First-principles data

rev-vdW-DF2//r2SCAN+rVV10 run on α-cristobalite SiO₂(101) surface with 4.9 single silanols/nm², etch step (*O)3Si(CH3) + H2O(g) → (*O)2Si(CH3)(OH) + *OH (H2O breaking the Si-O back bond), simulation cell of 1.63 nm² (remark: r2SCAN+rVV10 missed its lab check on barriers) finished: intrinsic activation barrier (referenced to the adsorbed reactants) = 1.89 eV, E(TS) − E(separated reactants) = 1.33 eV, backward barrier = 1.38 eV
RPBE//r2SCAN+rVV10 run on Si(100)-(2×1), with one H on each dimer atom, reaction Si-H* + SiPh(OMe)3 → Si-SiPh(OMe)2* + MeOH (ligand exchange on a hydrogen-ended surface), 1.18 nm² cell (remark: not checked against measurements) finished: transition-state energy relative to the adsorbed state = 2.22 eV, apparent activation energy (TS relative to the separated reactants) = 2.61 eV, ΔE‡_rev (adsorbed products) = 1.32 eV, overall barrier height, largest energy difference between any state and a later, higher one, counting desorption = 2.61 eV